crystal, symmetry, system, method, remark, "E_saddle,max (solute hops) − E_min (solute–vacancy pair) [eV]"
ruthenium monosilicide, "Pm-3m, No. 221", "vacancy-mediated migration of vanadium, Si-site substitutional–vacancy pair, vacancy also on the Si site", PBEsol on r2SCAN geometries, not checked against measurements; activation energies built on it missed their lab check, 3.88
purple gold, "Fm-3m, No. 225", "vacancy-mediated migration of molybdenum, Al-site substitutional–vacancy pair, vacancy also on the Al site", optB86b-vdW on r2SCAN geometries, not checked against measurements; activation energies built on it missed their lab check, 2.35